Cs2PbGe2Te4 in C2/m, monoclinic by HSE06 -> average distance between Ge and its 5 nearest neighbours 2.929 Å
Gd2Pd4Si3Ge in Amm2, orthorhombic by PBEsol -> average distance between Ge and its 5 nearest neighbours 2.486 Å
Co3Si2Ge2 in Cm, monoclinic by r²SCAN -> average distance between Ge and its 5 nearest neighbours 2.401 Å, average distance between Si and its 5 nearest neighbours 2.353 Å
GdPd2SiGe in Cmcm, orthorhombic by PBEsol -> average distance between Ge and its 5 nearest neighbours 2.490 Å